First-principles data

Calculations on RbCsMgBr4 in I4mm, No. 107 with r2SCAN yield an electron band mass of 0.37 mₑ.

With LDA, we obtain for Sc3SiC in Pm-3m an atomic volume of 16 A^3/atom.

With HSE06, we obtain for Pt3Sb in P63/mmc, No. 194 (remark: doubtful: it includes the strain energy of another functional's geometry) a formation energy of -0.2 eV atom⁻¹.

Calculations on Na2Ga2STe3 in P3m1, No. 156 with rVV10 yield an atomic volume of 32 A^3/atom.